First-principles data

At the HSE06 on r2SCAN geometries level, an In atom (neighbours O at 2.05, 2.09, 2.11, 2.13 and 2.16 Å; nearest metal Zn at 3.07 Å; 2.3 Å from the defect) at an O vacancy (charge +2; the missing O was bonded to 3 In and 1 Ga; nearest metals In at 2.2 Å, In at 2.3 Å, Ga at 2.3 Å, In at 2.7 Å and In at 3.4 Å) in amorphous InGaZnO4 cooled from the melt at 270 K/ps (remark: such values missed their lab check, which had only other elements; a learned potential made the glass; the structure isn't a minimum in HSE06) shows a quadrupole coupling C_Q of ¹¹⁵In of 303 MHz and a field-gradient asymmetry η of 0.28. According to PBEsol ΔSCF on r2SCAN+rVV10 geometries, a Hf atom (in C8H13HfO; bonded to O and 6 C, and to O of the surface) of the adsorbed product of the step O-H* + Hf(MeCp)2Me(OMe) → O-Hf(MeCp)Me(OMe)* + MeCpH on SiO2(101) (α-cristobalite, single SiOH: 4.9 nm⁻²) (coverage 0.61 × 10¹⁴ cm⁻²) (remark: its lab check passed, but had no case like this; its calibration, in a metal, may not carry over; the product may have lower forms; less sure for a transition metal in a compound) has a core-level Hf 4f7/2 binding energy (from the vacuum level of the adsorbate-free surface, calibrated to one measured line) of 21.26 eV.